First-principles data

compound & space group & case & theory & result \\
\hline
TiGeO₄ & P4̄m2 & on the lattice of HfGeO4 & PBE & mean distance to the closest neighbouring atom 1.904 Å; mean bond length between the Ti site and its 4 nearest neighbours 1.899 Å \\
InAlS₃ & R3c & +1.5% shear strain between [11-20] and [0001] & PBE & mean distance to the closest neighbouring atom 2.442 Å; shortest S nearest-neighbour distance 2.406 Å; longest S bond length in the first coordination shell 2.732 Å \\
Bi₄Te₃Se₃ & - & two-dimensional structure, +0.75% biaxial strain in its plane & PBE & mean distance to the closest neighbouring atom 2.985 Å; vertical height h between the lowest and highest atoms 7.384 Å; shortest Se nearest-neighbour distance 2.879 Å; longest Se bond length in the first coordination shell 3.163 Å \\
ScYAl₂N₄ & P2/m & on the lattice of ScInAl2N4 & PBEsol & mean distance to the closest neighbouring atom 2.105 Å; mean bond length between the Y site and its 6 nearest neighbours 2.270 Å \\
Li₂Ag & P6/mmm & on the lattice of Li2Pt & PBEsol & mean distance to the closest neighbouring atom 2.477 Å; mean bond length between the Ag site and its 14 nearest neighbours 2.721 Å \\
Ni₂MnGa & I4/mmm & +3% uniaxial strain along [100], other dimensions held & PBEsol & mean distance to the closest neighbouring atom 2.498 Å; shortest Ni nearest-neighbour distance 2.496 Å; longest Ni bond length in the first coordination shell 2.678 Å \\
HfV₃Si₈ & Amm2 & +1.5% uniaxial strain along [001], other dimensions held & PBEsol & mean distance to the closest neighbouring atom 2.466 Å; shortest Hf nearest-neighbour distance 2.643 Å; longest Hf bond length in the first coordination shell 2.850 Å \\
CaHfAu10 & P6/mmm & on the lattice of CaHfPd10 & PBEsol & mean distance to the closest neighbouring atom 2.668 Å; average distance from the Au site to its first coordination shell 2.719 Å \\
NbTiN₂ & P6̄ & on the lattice of NbRuN2 & PBEsol & mean distance to the closest neighbouring atom 2.025 Å; average distance from the Ti site to its first coordination shell 2.044 Å \\
Mo2S3Se & P21/m & +1.5% uniaxial strain along [010], other dimensions held & PBE+D3(BJ) & mean distance to the closest neighbouring atom 2.419 Å; shortest Se nearest-neighbour distance 2.520 Å; longest Se bond length in the first coordination shell 2.528 Å \\
MoVS₄ & P3̄m1 & +1% uniaxial strain along [1-100], other dimensions held & PBE+D3(BJ) & mean distance to the closest neighbouring atom 2.371 Å; shortest V nearest-neighbour distance 2.342 Å; longest V bond length in the first coordination shell 2.353 Å \\
Nb2WMo3 & Cmm2 & -3% biaxial strain in the (001) plane, other dimensions held & PBE & mean distance to the closest neighbouring atom 2.696 Å; shortest W nearest-neighbour distance 2.698 Å; longest W bond length in the first coordination shell 3.196 Å \\
Cs₂Ge₂Cl₃Br₃ & Cm & +2.4% biaxial strain in the (001) plane, other dimensions held & LDA & mean distance to the closest neighbouring atom 2.750 Å; shortest Cs nearest-neighbour distance 3.687 Å; longest Cs bond length in the first coordination shell 3.889 Å \\
GeSi2O6 & C222 & on the lattice of SnSi2O6 & PBE & mean distance to the closest neighbouring atom 1.676 Å; mean bond length between the Ge site and its 4 nearest neighbours 1.792 Å \\
GdScTe₂ & R3̄m & +1.6% uniaxial strain along [1-100], other dimensions held & PBEsol & mean distance to the closest neighbouring atom 2.963 Å; shortest Gd nearest-neighbour distance 3.071 Å; longest Gd bond length in the first coordination shell 3.094 Å \\
Ga2NAs & P3m1 & +4.5% shear strain between [11-20] and [1-100] & PBE & mean distance to the closest neighbouring atom 2.133 Å; shortest Ga nearest-neighbour distance 1.964 Å; longest Ga bond length in the first coordination shell 2.450 Å \\